First-principles data

K2FeRuO6 (space group R3m), -1.5% uniaxial strain along [0001], other dimensions held
functional: OFR2
electronic DOS in a window of about ±0.2 eV centered on the Fermi energy: 0.272 states/eV per atom
spin polarisation near the Fermi level: -12.13 %
largest single-site spin moment (m_max): 1.348 μ_B